Simulation summary

## ML MoS$_{2}$, one impact of a neutral 5 eV F atom, incident along the normal, aimed at a point 0.1 Å from the highest Mo atom, on a line that passes 1.77 Å from S at the top and 1.80 Å from S at the top, slab at 0 K
r2SCAN molecular dynamics results
remark: not checked against measurements; one trajectory, not a mean
relaxed depth d of the F that remains, measured down from the host's highest atom: -1.8 angstrom
number of the slab's bonds left broken between the atoms that remain, after relaxing: 0.00